1. orthorhombic Bi2 Sb1 Sr3 V1 (Cmce, No. 64): PBE atomic volume 36.2 A^3/atom